Mn substituting for Al at the Σ5 (310)[001] symmetric tilt grain boundary in θ-CuAl2 (1.1 solute atoms per nm²) was studied in DFT-LDA (remark: may include another fault beside the boundary), where its magnetic moment of the Mn solute equals 3.17 μB.